Computed values

An O atom (neighbours Ga at 1.79 Å (which has 4 O), Ga at 1.95 Å (5 O), Zn at 1.97 Å (4 O)) in amorphous indium gallium zinc oxide with an atomic ratio of In:Ga:Zn = 1:4:1 (quenched sample no. 6, free of defects, convolved with a 1 eV broadening function, energies calibrated on the observed peak of ZnO) was studied in r2SCAN with a full core hole (remark: such values missed their lab check; a learned potential made the glass), where its photon energy at which the O K-edge absorption cross section first reaches 0.25 Mb equals 532.35 eV, its intensity-weighted mean energy of the O K-edge absorption (528–548 eV) equals 538.89 eV, its O K-edge NEXAFS peak position (1st of 4) equals 533.7 eV, its hν at the 2nd of 4 O K-edge absorption maxima equals 537.3 eV, its O K-edge absorption peak energy (3rd of 4 peaks) equals 539.4 eV and its O K-edge XANES peak energy (peak 4 of 4) equals 542.3 eV.
Within r2SCAN, La/P co-substituted Pca2₁ HfO2 (La on 3.12% of cation sites, P on 3.12% of cation sites) (σ = 0, single SQS configuration, Hf30LaPO64) (remark: not checked against measurements) is found to have a tr(ε∞)/3 of 4.63.
Within optB86b-vdW on r2SCAN geometries, La migration by the vacancy mechanism in TaN (P-62m) (on Ta's site, paired with a vacancy of Ta) (remark: not checked against measurements; may not be converged with the cell's size; a structure wasn't relaxed in its final electronic state) is found to have an impurity–vacancy binding energy (positive if attractive) of 0.56 eV.
one F atom on free-standing monolayer h-BN with an O-substituted single B vacancy (its 3 rim atoms replaced by O) (at the transition state for permeation) was studied in r2SCAN+rVV10 (remark: bonds of the sheet break open), where its distance from the centre plane of the sheet equals 1.46 Å, its atoms-in-molecules (Bader) charge of the fluorine atom equals -0.83 e, its magnetic moment on F within the projector augmented-wave sphere equals 0.02 μB, its nearest-neighbor distance from guest F to sheet B equals 1.34 Å, its maximum atomic displacement in the sheet equals 2.33 Å and its strain energy of the sheet equals 6.62 eV.